iridium (No. 225), B step edge (close-packed, triangular microfacet) on the (111) face, unreconstructed, one layer high, from the vicinal (331) surface with terraces 5.5 Å wide | DFT-PBEsol (remark: such dipoles came out smaller than the few measured ones) | step dipole per period along the edge (positive values lower the work function) 0.191 D
molybdenum (No. 229), step running along the [1$\bar{1}$0] direction on the (110) facet, unreconstructed, one layer high, from the vicinal (5 5 -2) surface with terraces 7.8 Å wide | RPBE on rescaled PBEsol geometries (remark: such dipoles came out smaller than the few measured ones) | step dipole per period along the edge (positive values lower the work function) 0.408 D
copper (No. 225), step running along the [001] direction on the (110) facet, unreconstructed, one layer high, from the vicinal (320) surface with terraces 6.3 Å wide | r2SCAN+rVV10 on rescaled PBEsol geometries (remark: rough, as it depends on the slab's thickness; such dipoles came out smaller than the few measured ones) | step dipole per period along the edge (positive values lower the work function) 0.033 D
scandium trialuminide, B step edge (close-packed, triangular microfacet) on the (111) face, L12 structure, unreconstructed, one layer high, from the vicinal (332) surface with terraces 13.3 Å wide, second lowest-energy edge termination in PBEsol at midway chemical potentials, whose least coordinated atom is Sc with 7 neighbours, with 0.33 more Sc atoms per period than the crystal and its terraces would have | RPBE on rescaled PBEsol geometries (remark: such dipoles came out smaller than the few measured ones) | step dipole per period along the edge (positive values lower the work function) 0.536 D
tungsten disilicide, step running along the [1$\bar{1}$1] direction on the (110) facet, C11b structure, unreconstructed, one layer high, from the vicinal (2 1 -1) surface with terraces 5.9 Å wide, third lowest-energy edge termination in PBEsol at midway chemical potentials, whose least coordinated atom is W with 5 neighbours, with 1 fewer Si atom per period than the crystal and its terraces would have | DFT-PBEsol (remark: such dipoles came out smaller than the few measured ones) | step dipole per period along the edge (positive values lower the work function) 0.398 D
rhodium metal (No. 225), non-close-packed step running along [11$\bar{2}$] on the (111) surface, unreconstructed, one layer high, from the vicinal (354) surface with terraces 10.7 Å wide | RPBE on rescaled PBEsol geometries (remark: such dipoles came out smaller than the few measured ones) | step dipole per period along the edge (positive values lower the work function) 0.348 D
cobalt disilicide, B step edge (close-packed, triangular microfacet) on the (111) face, fluorite structure, unreconstructed, terrace ending in a whole Si-Co-Si layer, one layer high, from the vicinal (221) surface with terraces 10.8 Å wide, second lowest-energy edge termination in PBEsol at midway chemical potentials, whose least coordinated atom is Si with 4 neighbours, with 1 more Si atom per period than the crystal and its terraces would have | DFT-PBEsol (remark: rough, as it depends on the slab's thickness; such dipoles came out smaller than the few measured ones) | step dipole per period along the edge (positive values lower the work function) -0.021 D
ruthenium aluminide (No. 221), step running along the [001] direction on the (110) facet, unreconstructed, one layer high, from the vicinal (210) surface with terraces 6.3 Å wide, second lowest-energy edge termination in PBEsol at midway chemical potentials, whose least coordinated atom is Ru with 8 neighbours, with 0.5 fewer Al atoms per period than the crystal and its terraces would have | r2SCAN+rVV10 on rescaled PBEsol geometries (remark: run without spin, though a magnetic state lies lower; such dipoles came out smaller than the few measured ones) | step dipole per period along the edge (positive values lower the work function) 0.162 D
cobalt (No. 194), close-packed step edges (alternating A/B) on the (0001) face, unreconstructed, one layer high, from the vicinal (01-16) surface with terraces 6.4 Å wide, mean of two alternating steps | r2SCAN+rVV10 on rescaled PBEsol geometries (remark: such dipoles came out smaller than the few measured ones) | step dipole per period along the edge (positive values lower the work function) 0.196 D
nickel monoaluminide (No. 221), step running parallel to [011] on Al-terminated (100) terraces, unreconstructed, one layer high, from the vicinal (2 -1 1) surface with terraces 4.0 Å wide, third lowest-energy edge termination in PBEsol at midway chemical potentials, whose least coordinated atom is Al with 4 neighbours, with 1 more Al atom per period than the crystal and its terraces would have | r2SCAN+rVV10 on rescaled PBEsol geometries (remark: such dipoles came out smaller than the few measured ones) | step dipole per period along the edge (positive values lower the work function) -0.250 D
Ru (P63/mmc), open step along [1-100] on the (0001) surface, unreconstructed, one layer high, from the vicinal (1 1 -2 11) surface with terraces 7.4 Å wide, mean of two alternating steps | LDA on rescaled PBEsol geometries (remark: such dipoles came out smaller than the few measured ones) | step dipole per period along the edge (positive values lower the work function) 0.396 D
nickel disilicide, A-type step on the (111) surface, fluorite structure, unreconstructed, terrace ending in a whole Si-Ni-Si layer, one layer high, from the vicinal (335) surface with terraces 12.1 Å wide, third lowest-energy edge termination in PBEsol at midway chemical potentials, whose least coordinated atom is Ni with 4 neighbours, with 1 fewer Si atom per period than the crystal and its terraces would have | r2SCAN+rVV10 on rescaled PBEsol geometries (remark: rough, as it depends on the slab's thickness; such dipoles came out smaller than the few measured ones) | step dipole per period along the edge (positive values lower the work function) 0.091 D